DFT results

With PBEsol, we obtain for an oxygen substitutional on nitrogen (site 2 of 6) in ordered Sc0.5Al0.5N [P3m1, #156] (1/18 substitution) a substitution energy E_sub of -2.10 eV.